Calculated properties

| Crystal | Space group | System | Method | Remark | Result |
|---|---|---|---|---|---|
| O | I4/mmm | at 4 GPa | r2SCAN+D3(BJ) | doubtful | mean nearest-neighbour distance 1.218 angstrom; minimum first-shell coordination distance d_min of O 1.218 angstrom; longest O–X distance (X = first-shell neighbor) 1.218 angstrom |
| tetragonal MnRbCl₃ | P4/mbm | moments aligned ↑↑↓ | PBEsol | - | mean nearest-neighbour distance 2.696 angstrom |
| orthorhombic Ga₂Ca₂O₅ | Ima2 | (001)-plane biaxial strain: +2%, cell clamped out of plane | r²SCAN | - | mean nearest-neighbour distance 2.002 angstrom; minimum first-shell coordination distance d_min of Ca 2.360 angstrom; longest Ca–X distance (X = first-shell neighbor) 2.574 angstrom |
| hexagonal CdYbLi | P6̄m2 | uniaxial ε_[112̄0] = -4.5%, ε_⊥ = 0 | r²SCAN | - | mean nearest-neighbour distance 2.918 angstrom; minimum first-shell coordination distance d_min of Yb 3.243 angstrom; longest Yb–X distance (X = first-shell neighbor) 3.582 angstrom |
| orthorhombic Ta₃V₂TiGe₃ | Amm2 | +4.5% [001]/[100] shear strain | PBEsol | - | mean nearest-neighbour distance 2.532 angstrom; minimum first-shell coordination distance d_min of Ti 2.460 angstrom; longest Ti–X distance (X = first-shell neighbor) 3.020 angstrom |
| orthorhombic SnTe | Pnma | +1.8% [010]/[001] shear strain | r2SCAN+rVV10 | - | mean nearest-neighbour distance 2.952 angstrom; minimum first-shell coordination distance d_min of Sn 2.952 angstrom; longest Sn–X distance (X = first-shell neighbor) 2.988 angstrom |
| tetragonal Ni₅Co₄Mo₃ | P4/mmm | keeping the Fe₃Co₄Ni₅ lattice | PBEsol | - | mean nearest-neighbour distance 2.455 angstrom; Mo-site bond length averaged over the 12 nearest neighbours 2.471 angstrom |
| orthorhombic InAl₂Ru₅ | Cmmm | keeping the Ni₅Al₂In lattice | r²SCAN | - | mean nearest-neighbour distance 2.522 angstrom; Ru-site bond length averaged over the 12 nearest neighbours 2.588 angstrom |
| monoclinic Sr₅N₂Se₂ | C2/m | (001)-plane biaxial strain: +3%, cell clamped out of plane | HSE06 | - | mean nearest-neighbour distance 2.724 angstrom; minimum first-shell coordination distance d_min of Se 3.133 angstrom; longest Se–X distance (X = first-shell neighbor) 3.301 angstrom |
| tetragonal AuPd₁₂Ge₃ | P4/mmm | keeping the Pd₁₂AuSn₃ lattice | r²SCAN | - | mean nearest-neighbour distance 2.740 angstrom; Ge-site bond length averaged over the 12 nearest neighbours 2.812 angstrom |
| tetragonal Ga₃Rh₂Fe | P4/mmm | keeping the FeRh₂Al₃ lattice | r²SCAN | - | mean nearest-neighbour distance 2.511 angstrom; mean first-shell distance ⟨R⟩ for the Ga site 2.663 angstrom |
| rhombohedral Sn₂Cd₃SSe₄ | R3m | keeping the Cd₃Zn₂SSe₄ lattice | r²SCAN | - | mean nearest-neighbour distance 2.549 angstrom; Sn-site bond length averaged over the 4 nearest neighbours 2.735 angstrom |
| triclinic ZrCaSiGeO₇ | P1 | (001)-plane biaxial strain: -2.4%, cell clamped out of plane | HSE06 | - | mean nearest-neighbour distance 1.747 angstrom; minimum first-shell coordination distance d_min of Ca 2.238 angstrom; longest Ca–X distance (X = first-shell neighbor) 2.661 angstrom |
| Sn7S3SeTe3 | R3m | on the lattice of Pb7S3SeTe3 | r²SCAN | - | mean nearest-neighbour distance 2.940 angstrom; Sn-site bond length averaged over the 6 nearest neighbours 3.135 angstrom |
| orthorhombic ZnAg₂Au₃ | Cmmm | uniaxial ε_[100] = -1.5%, ε_⊥ = 0 | r²SCAN | - | mean nearest-neighbour distance 2.790 angstrom; minimum first-shell coordination distance d_min of Ag 2.799 angstrom; longest Ag–X distance (X = first-shell neighbor) 2.982 angstrom |
| bismuthinite (Bi₂S₃) | Pnma | uniaxial ε_[001] = -3%, ε_⊥ = 0 | r2SCAN+D3(BJ) | - | mean nearest-neighbour distance 2.667 angstrom; minimum first-shell coordination distance d_min of Bi 2.625 angstrom; longest Bi–X distance (X = first-shell neighbor) 3.344 angstrom |
| tetragonal AlHfMg₂ | P4/mmm | keeping the Mg₂HfIn lattice | r²SCAN | - | mean nearest-neighbour distance 3.058 angstrom; Al-site bond length averaged over the 12 nearest neighbours 3.099 angstrom |
| Sn2SSe | - | sheet, +0.75% biaxial strain in its plane | PBEsol | - | mean nearest-neighbour distance 2.624 angstrom; distance between the outermost atomic planes 2.741 angstrom; minimum first-shell coordination distance d_min of S 2.560 angstrom; longest S–X distance (X = first-shell neighbor) 2.764 angstrom |
| monoclinic ordered Sr₂Mg₀.₅Zn₀.₅Sb₂ | Cm | (001)-plane biaxial strain: +1.5%, cell clamped out of plane | r²SCAN | - | mean nearest-neighbour distance 3.047 angstrom; minimum first-shell coordination distance d_min of Sb 2.816 angstrom; longest Sb–X distance (X = first-shell neighbor) 3.508 angstrom |
| Ba3Nb2O8 | R-3m | on the lattice of Sr3Nb2O8 | HSE06 | - | mean nearest-neighbour distance 1.968 angstrom; mean first-shell distance ⟨R⟩ for the Ba site 2.580 angstrom |
| rhombohedral CdPb₆STe₆ | R3m | (0001)-plane biaxial strain: +1%, cell clamped out of plane | r²SCAN | - | mean nearest-neighbour distance 3.187 angstrom; minimum first-shell coordination distance d_min of Cd 3.103 angstrom; longest Cd–X distance (X = first-shell neighbor) 3.110 angstrom |
| cubic SrTiO3 | Pm-3m | +3% shear strain between [001] and [110] | HSE06 | - | mean nearest-neighbour distance 2.105 angstrom; minimum first-shell coordination distance d_min of Sr 2.727 angstrom; longest Sr–X distance (X = first-shell neighbor) 2.786 angstrom |
| orthorhombic Sc₂Te₃ | Fddd | +2.4% [100]/[001] shear strain | HSE06 | - | mean nearest-neighbour distance 2.894 angstrom; minimum first-shell coordination distance d_min of Te 2.886 angstrom; longest Te–X distance (X = first-shell neighbor) 2.984 angstrom |
| trigonal ordered Hf₀.₅Zr₀.₅NbN₂ | P3m1 | keeping the HfZrRu₂N₄ lattice | rev-vdW-DF2 | - | mean nearest-neighbour distance 2.107 angstrom; Nb-site bond length averaged over the 3 nearest neighbours 2.062 angstrom |
| monoclinic Ta₂BiGaO₈ | Cm | keeping the InGaTa₂O₈ lattice | HSE06 | - | mean nearest-neighbour distance 1.920 angstrom; Bi-site bond length averaged over the 6 nearest neighbours 2.268 angstrom |
| Co2Ir6Ni | Fmmm | on the lattice of Co2Pt6Ni | r²SCAN | - | mean nearest-neighbour distance 2.685 angstrom; Ir-site bond length averaged over the 12 nearest neighbours 2.708 angstrom |
| trigonal RuHfBr₆ | P3̄1m | keeping the HfRuI₆ lattice | r2SCAN+rVV10 | - | mean nearest-neighbour distance 2.574 angstrom; Br-site bond length averaged over the 2 nearest neighbours 2.596 angstrom |
| hexagonal AlPd₂Nb | P6₃/mmc | keeping the HfPd₂Al lattice | r²SCAN | - | mean nearest-neighbour distance 2.634 angstrom; Nb-site bond length averaged over the 8 nearest neighbours 2.838 angstrom |
| rhombohedral In₃Ni₈Ag | R3m | (101̄0)-plane biaxial strain: +1.5%, cell clamped out of plane | r²SCAN | - | mean nearest-neighbour distance 2.547 angstrom; minimum first-shell coordination distance d_min of Ni 2.412 angstrom; longest Ni–X distance (X = first-shell neighbor) 2.472 angstrom |
| monoclinic PdPtZr₂ | P2₁/m | keeping the Zr₂PtNi lattice | r²SCAN | - | mean nearest-neighbour distance 2.723 angstrom; Pd-site bond length averaged over the 9 nearest neighbours 2.786 angstrom |
| Sr4Hf3RuO12 | P4/mmm | on the lattice of Ba4Hf3RuO12 | r²SCAN | - | mean nearest-neighbour distance 2.217 angstrom; Sr-site bond length averaged over the 12 nearest neighbours 2.921 angstrom |
| monoclinic SnMg₂Si₂O₈ | C2/m | keeping the Mg₂SnGe₂O₈ lattice | HSE06 | - | mean nearest-neighbour distance 1.889 angstrom; Si-site bond length averaged over the 6 nearest neighbours 1.851 angstrom |